Calculated properties

Within r2SCAN+rVV10, the etch step (*O)2SiF2 + Cl2(g) → (*O)SiClF2 + *OCl (Cl2 breaking the Si-O back bond) on a-SiO2 surface, F surface density 4.1 nm⁻² (at a site where one Si atom starts bonded to F at 1.56, F at 1.58, O at 1.60, O at 1.61 Å, 1.45 nm² cell) (remark: this method missed its lab check on barriers; a lower path may exist; one patch of a glass that a learned potential made; one site of one small amorphous model; the surface is metastable, as it has a lower form) is found to have an activation barrier (from the adsorbed state) of 2.96 eV, a transition-state energy (relative to the separated reactants) of 2.59 eV, a reverse barrier of 1.21 eV and an overall barrier (largest rise from any state to a later one) of 2.96 eV.

Within r2SCAN, tetragonal Ta4N3 (I4/mmm) (vacancy-ordered rock-salt structure) is found to have a mean Bader charge of Ta of 1.41 e and a mean Bader charge of N of -1.89 e.

Within r2SCAN+rVV10//rev-vdW-DF2, the reaction SiF4* → SiF3* + F* on Si-terminated MnP-type RhSi(011) (axes b < a < c) precovered with 15.2 Si per nm² (1.58 nm² cell) (remark: the same calculation in rev-vdW-DF2 missed its lab check on clean surfaces' barriers) is found to have an activation barrier from the adsorbed reactant of 0.85 eV, a reverse activation barrier from the separately adsorbed products of 1.60 eV and an energy of the transition state relative to the gas-phase reactant of 0.56 eV.

Within HSE06-D3(BJ)//r2SCAN+rVV10, the etch step (*Si)2(*SiCl)SiCl + Cl2(g) → (*Si)2SiCl2 + *SiCl2 (Cl2 breaking the Si-Si dimer bond; biaxially strained by +2%) on Si(100)(2×1) with two Cl atoms per dimer (one on each Si) (1.23 nm² cell) (remark: a state is metallic, and so sensitive to the k-mesh; its electronic state is in doubt; its k-points omit Γ, so the gap may be too wide) is found to have a calculated gap of the thin slab with its surface states (at the transition state) of 0.39 eV.

Within r2SCAN+rVV10, sphalerite-type ZnO with Al occupying 12.5% of the cation sublattice and compensating vacancies occupying 6.25% of it (stress-free, one quasi-random Zn39Al6O48 cell) is found to have a lattice constant a of 4.507 Å.

An O atom (neighbours Zn at 1.97 Å (which has 4 O), Zn at 1.98 Å (3 O), Zn at 2.07 Å (4 O), In at 2.31 Å (5 O); 2.62 Å from the defect) at an O vacancy holding one H (charge +1; as H on metal; the missing O was bonded to 2 In and 2 Zn; nearest metals Zn at 1.9 Å, Zn at 2.2 Å, In at 2.4 Å, In at 2.4 Å and Zn at 3.1 Å) in a-In-Zn-O (cation ratio In:Zn = 1:3) was studied in r2SCAN (remark: such values missed their lab check; a learned potential made the glass), where its quadrupole coupling C_Q of ¹⁷O equals 1.83 MHz and its field-gradient asymmetry η equals 0.64.

An O atom (of a hydroxyl; neighbours In at 2.19 Å (which has 6 O), In at 2.20 Å (6 O), Zn at 2.27 Å (4 O); H at 0.981 Å; 0.98 Å from the defect) at interstitial H (charge +1; as a hydroxyl; nearest metals In at 2.6 Å, In at 2.6 Å, Zn at 2.8 Å, Ga at 3.0 Å and Ga at 3.0 Å) in amorphous InGaZnO4 of low density (5.53 g/cm³) (1 eV broadening, energy scale calibrated to ZnO's measured peak) was studied in r2SCAN with a full core hole (remark: not checked against measurements; a learned potential made the glass), where its peak cross-section of the O K-edge absorption (1st of 3 peaks) equals 1.52 Mb, its peak cross-section of the O K-edge absorption (2nd of 3 peaks) equals 0.76 Mb and its peak cross-section of the O K-edge absorption (3rd of 3 peaks) equals 0.61 Mb.

the reaction CHC(O)CHCO* + O* → CC(O)CHCO* + OH* on the Rh(100) surface was studied in RPBE//rev-vdW-DF2, where its activation barrier from the separately adsorbed reactants equals 0.99 eV.

A Be_{Ga}-Mn_{Ga} pair in GaN (charge -1, spin 2, about Cs symmetry, nucleus: Ga with 4 N at 1.93 to 1.97 Å, 3.13 Å from the atom with the most spin, mean of 2 alike) was studied in HSE06 (remark: the isotropic part lacks core polarization), where its isotropic ⁶⁹Ga hyperfine coupling a equals 15.9 MHz and its axial ⁶⁹Ga hyperfine coupling b (A∥ = a + 2b) equals 1.02 MHz.

Within r2SCAN+rVV10, the etch step (*Ge)GeBr3 + Br(g) → *Ge• + GeBr4(g) (Br• breaking the last Ge-Ge back bond; once the site has reacted with 2 HBr) on Ge(111), with one H on each top Ge atom (1.25 nm² cell) (remark: this method missed its lab check on barriers; a barrierless path may exist; its electronic state is in doubt; semilocal DFT tends to lower or remove radicals' barriers) is found to have an activation barrier (from the adsorbed state) of 0.48 eV, a reverse barrier (from the adsorbed products) of 1.99 eV and an overall barrier (largest rise from any state to a later one, desorption included) of 0.48 eV.

the Ge-O bond-breaking reaction in wet etching of Ge silicate by aqueous HCl (cluster model GeF3-OSi(OH)3) (3 further explicit waters, etchant at 1 mol/L, its parts already together, associative path) was studied in ωB97M-V/SMD//B3LYP-D4 (remark: this method missed its lab check; no saddle was found, so a constrained structure stands in for it), where its Gibbs energy of the first transition state relative to the separated reactants (Ge-Cl forms, 25 °C) equals 19.1 kJ/mol.

Within r2SCAN, an extra Cd atom in porous organosilicate glass (SiCOH) with two methyl groups to three Si (charge 0, mean over cells' lowest sites) (remark: the glass is a bond-switching model) is found to have a Bader charge of Cd of 0.07 e and a net spin moment of 0.0 μB.

Zr/1T-HfS2 monolayer (single adatom) was studied in rev-vdW-DF2 (remark: the same calculation in r2SCAN+rVV10 missed its lab check on barriers), where its hopping diffusion barrier in the easiest direction equals 0.974 eV.

An O_{As}-V_{Ga} pair in GaAs (charge -2, C3v symmetry) was studied in PBEsol at r2SCAN's lattice (remark: the cell may be too small), where its mean distance from O to 3 Ga neighbours (for the defect's O, 64-site cell, one k-point) equals 2.010 Å.

Within r2SCAN, an In atom (with a share of the trapped electrons; neighbours O at 2.11, 2.15, 2.26 and 2.31 Å; nearest metal In at 2.86 Å; 4.88 Å from the defect) at interstitial H (charge -1; as a hydroxyl; nearest metals Zn at 2.2 Å, Zn at 2.2 Å, Zn at 2.6 Å, In at 2.7 Å and In at 2.9 Å) in amorphous In-Zn oxide (In:Zn = 1:2) (remark: not checked against measurements; a learned potential made the glass; it may ionize in a larger cell; metals trap two of the electrons, and in HSE06 such forms are almost never as stable as charge +1; without the cell's charged background, about 0.2 eV higher per unit of positive charge; with the core hole its sign may differ) is found to have an initial-state In 1s binding-energy shift (relative to its element's mean in the defect-free film) of 0.25 eV and an initial-state In 1s binding-energy shift (relative to the same atom without the defect) of 0.39 eV.

A N_{O}-N_{O} pair in A-type La2O3 (charge -1, spin 1/2, on the O site with 6 La at a mean 2.73 Å and the O site with 4 La at a mean 2.39 Å, about Cs symmetry, nucleus: La with 6 O at 2.37 to 2.86 Å and 1 N at 2.39 Å, 5.08 Å from the atom with the most spin) was studied in r2SCAN on HSE06 geometries (remark: this charge is never the stable one), where its net spin on the atom (in its Voronoi cell) equals 0.004 electrons.

Rh interstitial migration in cubic ZrC (Fm-3m) was studied in RPBE on r2SCAN geometries (remark: not checked against measurements), where its migration barrier (in all three dimensions) equals 1.46 eV, its solution energy at the highest saddle (against bulk Rh) equals 7.54 eV, its energy of the true interstitial above the lowest form, where it takes a host atom's site equals 0.94 eV and its migration barrier as a true interstitial, never resting on a host atom's site equals 0.52 eV.

H2O2-mediated oxidation of the Si-Si bond of SiH3-SiH3 (cluster model for Si) in water (no further explicit waters, etchant at 1 mol/L, one-step oxidation) was studied in B3LYP-D4/C-PCM (remark: this method missed its lab check), where its Gibbs energy rise at 25 °C (between the two points that set ωB97M-V's barrier) equals 167.9 kJ/mol.

Co on Ir's site in IrSi (Pnma) was studied in r2SCAN, where its Bader charge of Co equals -0.04 e, its magnetic moment of Co equals 1.02 μB, its relaxation volume equals -3.7 Å³, its shortest Co-Si distance equals 2.38 Å and its shortest Co-Ir distance equals 2.76 Å.

Within ωB97M-V/SMD//B3LYP-D4, the fourth intermediate in the aqueous cleavage of the Si-N bond of SiF2-NH in the ring SiF2NH(SiH2NH) (a cluster model of silicon nitride) by water (helped by H3PO4) (3 further explicit waters, etchant at 1 mol/L, associative path; at this point: adduct) is found to have a Si-N Wiberg bond order (bond to the leaving group) of 0.64, an intrinsic atomic orbital charge on the central Si of 1.84 e and an intrinsic atomic orbital charge on the leaving N of -1.20 e.

Within r2SCAN+rVV10, a loss peak (mostly the bend of NH bonded to two Si) in the infrared difference spectrum (after less before, reacting groups only, field normal to the surface, 20 cm-1 line width) of the step N-H* + HfCl4 → N-HfCl3* + HCl on β-Si3N4(10-10) with 4.5 NH2 and 4.5 NH per nm² (1.3 nm² cell) (remark: such values missed their lab check in r2SCAN+rVV10; the product may have lower forms) is found to have a harmonic wavenumber of 1168 cm-1.

the reaction tmm* → CH2C(CH)CH2* + H* on Al-terminated NiAl(100) (tmm: trimethylenemethane) was studied in rev-vdW-DF2 (remark: not checked against measurements), where its reaction energy (each species adsorbed separately) equals -0.15 eV.

Within r2SCAN+rVV10, the reaction O-H* + O-Sn(OH)3* → (O)2Sn(OH)2* + H2O (condensation; following O-H* + SnCl4 → O-SnCl3* + HCl and then O-SnCl3* + H2O → O-SnCl2(OH)* + HCl and then O-SnCl2(OH)* + H2O → O-SnCl(OH)2* + HCl and then O-SnCl(OH)2* + H2O → O-Sn(OH)3* + HCl; the grafted Sn is bonded to one O and two OH of the surface) on hydroxylated α-Al2O3(0001), with 15.3 bridging OH per nm² (1.37 nm² cell) (remark: charges from the smooth valence density) is found to have a Bader charge of the reacting Sn atom at the transition state of 2.54 e.

beryllium- and germanium-codoped wurtzite GaN, with 12.5% and 12.5% of cation sites occupied, respectively (stress-free, one quasi-random Ga36Be6Ge6N48 cell) was studied in LDA (remark: not checked against measurements), where its static permittivity perpendicular to c (at fixed strain) equals 10.05 and its static permittivity along c (at fixed strain) equals 11.22.